## a-In-Zn-O (cation ratio In:Zn = 1:5), O atom (bonded to 1 In and 3 Zn; 3.90 Å from the defect) at an O vacancy (charge +2; the missing O was bonded to 4 Zn; nearest metals Zn at 1.9 Å, Zn at 2.3 Å, Zn at 2.3 Å, Zn at 2.6 Å and Zn at 3.1 Å)
HSE06 on r2SCAN geometries results
remark: such values missed their lab check; a learned potential made the glass; the sign means little, as η is near 1
C_Q(¹⁷O): 2.04 MHz

## amorphous In-Zn oxide (In:Zn = 5:1), O atom (bonded to 4 In at 2.07 to 2.20 Å), defect-free, quenched sample 1
HSE06 on r2SCAN geometries results
remark: such values missed their lab check; a learned potential made the glass
C_Q(¹⁷O): -3.06 MHz

## In-Ga-Zn oxide (amorphous, 10:1:1 metal atomic ratio), O atom (bonded to 4 In; 2.84 Å from the defect) at an O vacancy holding one H (charge -1; as H on metal; the missing O was bonded to 4 In; nearest metals In at 1.7 Å, In at 1.9 Å, In at 2.2 Å, In at 3.1 Å and In at 3.7 Å)
HSE06 on r2SCAN geometries results
remark: such values missed their lab check; a learned potential made the glass; it may ionize in a larger cell; metals trap two of the electrons, and in HSE06 such forms are almost never as stable as charge +1
C_Q(¹⁷O): -1.48 MHz

## amorphous InGaZnO4 of low density (5.53 g/cm³), O atom (bonded to 2 In and 1 Zn; to 3 In and 1 Zn without the defect; 3.65 Å from the defect) at interstitial H (charge +1; as a hydroxyl; nearest metals In at 2.5 Å, Zn at 2.6 Å, In at 2.6 Å, Zn at 2.7 Å and Ga at 2.9 Å)
HSE06 on r2SCAN geometries results
remark: such values missed their lab check; a learned potential made the glass; includes a lasting rearrangement of the glass
C_Q(¹⁷O): 5.53 MHz

## In-Ga-Zn oxide (amorphous, 1:3:6 metal atomic ratio), O atom (bonded to 3 Zn; 3.12 Å from the defect) at an O vacancy (charge +2; the missing O was bonded to 1 Ga and 2 Zn; nearest metals Ga at 1.8 Å, Zn at 2.6 Å, Zn at 3.0 Å, Zn at 3.3 Å and Zn at 3.5 Å)
DFT (r2SCAN) results
remark: such values missed their lab check; a learned potential made the glass; includes a lasting rearrangement of the glass
C_Q(¹⁷O): 4.84 MHz
EFG asymmetry parameter η: 0.80

## amorphous Ga-Zn oxide (Ga:Zn = 1:5), O atom (bonded to 4 Zn; 3.91 Å from the defect) at interstitial H (charge +1; as a hydroxyl; nearest metals Zn at 2.4 Å, Zn at 2.5 Å, Zn at 2.5 Å, Zn at 2.6 Å and Zn at 2.6 Å)
LAK on r2SCAN geometries results
remark: such values missed their lab check; a learned potential made the glass
C_Q(¹⁷O): -2.43 MHz

## In-Ga-Zn oxide (amorphous, 1:3:2 metal atomic ratio), O atom (bonded to 1 In and 2 Zn at 1.87 to 2.09 Å), quenched structure 5, no defects
LAK on r2SCAN geometries results
remark: such values missed their lab check; a learned potential made the glass
C_Q(¹⁷O): 4.04 MHz

## In-Ga-Zn oxide (amorphous, 2:1:3 metal atomic ratio), O atom (bonded to 2 In and 2 Zn; 2.83 Å from the defect) at an O vacancy holding one H (charge -1; as H on metal; the missing O was bonded to 1 In, 1 Ga and 2 Zn; nearest metals In at 1.9 Å, Ga at 1.9 Å, Zn at 2.4 Å, Zn at 2.4 Å and Zn at 3.4 Å)
LAK on r2SCAN geometries results
remark: such values missed their lab check; a learned potential made the glass; it may ionize in a larger cell; metals trap two of the electrons, and in HSE06 such forms are almost never as stable as charge +1
C_Q(¹⁷O): 4.25 MHz

## In-Ga-Zn oxide (amorphous, 5:1:6 metal atomic ratio), O atom (bonded to 4 In; 2.90 Å from the defect) at interstitial H (charge -1; as H on metal; nearest metals In at 1.9 Å, In at 1.9 Å, In at 2.8 Å, Zn at 3.0 Å and Zn at 3.2 Å)
DFT (r2SCAN) results
remark: such values missed their lab check; a learned potential made the glass; usually not the lowest form at this charge
C_Q(¹⁷O): 2.46 MHz
EFG asymmetry parameter η: 0.78

## a-In-Ga-O (cation ratio In:Ga = 1:2), O atom (bonded to 1 In and 2 Ga; to 2 In and 2 Ga without the defect; 3.33 Å from the defect) at interstitial H (charge -1; as a hydroxyl; nearest metals In at 2.6 Å, In at 2.8 Å, Ga at 2.9 Å, Ga at 3.0 Å and Ga at 3.4 Å)
LAK on r2SCAN geometries results
remark: such values missed their lab check; a learned potential made the glass; metals trap two of the electrons, and in HSE06 such forms are almost never as stable as charge +1; the sign means little, as η is near 1
C_Q(¹⁷O): -3.65 MHz

## In-Ga-Zn oxide (amorphous, 4:2:3 metal atomic ratio), O atom (bonded to 2 In and 1 Zn; 3.82 Å from the defect) at interstitial H (charge +1; as a hydroxyl; nearest metals Zn at 2.5 Å, In at 2.6 Å, Ga at 2.6 Å, In at 3.3 Å and Ga at 3.4 Å)
LAK on r2SCAN geometries results
remark: such values missed their lab check; a learned potential made the glass; includes a lasting rearrangement of the glass
C_Q(¹⁷O): -3.24 MHz

## amorphous In-Ga-Zn oxide (In:Ga:Zn = 5:1:3), O atom (of a hydroxyl; neighbours Zn at 2.02 Å (which has 4 O), In at 2.30 Å (5 O), In at 2.55 Å (6 O); H at 0.975 Å; 0.97 Å from the defect) at interstitial H (charge -1; as a hydroxyl; nearest metals Zn at 2.6 Å, In at 2.6 Å, Zn at 3.0 Å, In at 3.0 Å and In at 3.2 Å)
HSE06 on r2SCAN geometries results
remark: such values missed their lab check; a learned potential made the glass; it may ionize in a larger cell; metals trap two of the electrons, and in HSE06 such forms are almost never as stable as charge +1; includes a lasting rearrangement of the glass
C_Q(¹⁷O): -5.80 MHz
EFG asymmetry parameter η: 0.39